Computed values

MnPt$_{3}$O$_{8}$ (R$\bar{3}$m) was studied in vdW-DF-C09, where its total magnetic moment per atom equals 0.2 μ_B/atom.